DFT results

PET-OMat-S (machine-learned potential) run on orthorhombic ThWB4(010) (space group Cmmm), d_slab = 9.6 Å finished: surface formation energy = 2.04 J m⁻²